DFT results

DFT-HSE06 run on RbSbO2 (C2/c), (001) surface, 4.7 Å thick layer finished: computed minimum direct band gap = 3.750 eV